Simulation summary

[HSE] CrLiKO₄ in I4̄, biaxially strained by +2% in the (001) plane (remark: doubtful): harmonic mean of the directional hole effective masses = 6.293 m₀
[r²SCAN] NaKPH in P3m1: harmonic mean of the directional hole effective masses = 1.081 m₀
[GGA-PBEsol] B₆As₅Sb in Cm, biaxially strained by +1% in the (001) plane: harmonic mean of the directional hole effective masses = 0.232 m₀, elastic strain energy = 2.576 meV per atom, half-trace of the in-plane stress tensor (compression negative) = 2.883 GPa
[HSE] ordered Hf₀.₇₅Ti₀.₂₅O₂ in Cmmm, with the lattice vectors of Hf₃ZrO₈ (remark: doubtful): harmonic mean of the directional hole effective masses = 0.682 m₀
[LAK] cubic double perovskite strontium aluminum niobate, biaxially strained by -3% in the (001) plane (remark: doubtful): harmonic mean of the directional hole effective masses = 1.180 m₀
[AK13] Si4GeSSe9 in Cm: harmonic mean of the directional hole effective masses = 0.568 m₀
[SG4] cubic perovskite strontium stannate, biaxially strained by +3% in the (111) plane: harmonic mean of the directional hole effective masses = 1.110 m₀, elastic strain energy = 20.36 meV per atom, half-trace of the in-plane stress tensor (compression negative) = 8.058 GPa
[GGA-PBEsol] Al6MoO12 in R-3 (remark: doubtful): harmonic mean of the directional hole effective masses = 0.992 m₀
[non-SCC DFTB+LJ (tight binding)] C8H10N2 in P21/c, at 2 GPa (remark: doubtful): harmonic mean of the directional hole effective masses = 3.840 m₀
[GGA-PBEsol] C₁₃H₁₁Br₂N₂Sb in Cm, biaxially strained by -1% in the (001) plane (remark: doubtful: the cell may not be fully relaxed): harmonic mean of the directional hole effective masses = 5.618 m₀
[GGA-PBEsol] Nb₄Li₄SO₇ in Cm, +2.25% biaxial strain in (001), no Poisson relaxation: harmonic mean of the directional hole effective masses = 0.693 m₀, elastic strain energy = 9.611 meV per atom, half-trace of the in-plane stress tensor (compression negative) = 6.789 GPa
[mBEEF] ZnBe₄S₅ in I4̄m2: harmonic mean of the directional hole effective masses = 0.581 m₀